Calculated properties

compound & space group & method & enthalpy of formation [eV per atom] \\
\hline
Cs₂CuHgF₆ & No. 139 & r²SCAN & -2.29 \\